{"compound": "GaLaZn", "space_group": "Ima2", "method": "r²SCAN+SOC", "electronic density of states near the Fermi level (within about 0.2 eV) [states/eV per atom]": 0.378, "ΔE relative to Imm2 [meV per atom]": 7.23}
{"compound": "PrFe2C2", "space_group": "I4/mmm", "method": "PBEsol", "electronic density of states near the Fermi level (within about 0.2 eV) [states/eV per atom]": 1.727, "spin polarization P close to the Fermi level [%]": 77.11, "largest on-site spin moment [μB]": 1.854}
{"compound": "Ag₃HfPt₂Sc₂", "space_group": "Amm2", "system": "pressure: 5 GPa", "method": "OFR2", "electronic density of states near the Fermi level (within about 0.2 eV) [states/eV per atom]": 0.549}
{"compound": "InMgZr", "space_group": "P4/nmm", "method": "PBEsol", "electronic density of states near the Fermi level (within about 0.2 eV) [states/eV per atom]": 0.646}
{"compound": "Nb₃Pt₂Ti₃", "space_group": "Pmm2", "method": "PBEsol", "electronic density of states near the Fermi level (within about 0.2 eV) [states/eV per atom]": 0.689, "G_VRH [GPa]": 97.55, "E_Hill [GPa]": 252.0, "Poisson's ratio (Hill)": 0.292, "aggregate compressional wave velocity V_P [km s⁻¹]": 5.646, "transverse wave speed c_T in a polycrystalline solid [km s⁻¹]": 3.061}
{"compound": "Cu₄MgZr", "space_group": "F-43m", "method": "mBEEF", "electronic density of states near the Fermi level (within about 0.2 eV) [states/eV per atom]": 0.409}
{"compound": "beta-Si₂Sr", "method": "PBEsol+SOC", "electronic density of states near the Fermi level (within about 0.2 eV) [states/eV per atom]": 0.289}
{"compound": "As₂Ga₅N₃", "space_group": "I4/mmm", "method": "r2SCAN", "electronic density of states near the Fermi level (within about 0.2 eV) [states/eV per atom]": 0.310}